DFT results

With optB86b-vdW, we obtain for trigonal AsTe2 (space group #164) a formation enthalpy of 0.05 eV per atom.
With r²SCAN, we obtain for cubic Ni2AlSi (nickel aluminum silicide) (space group #225) a formation enthalpy of -0.54 eV per atom.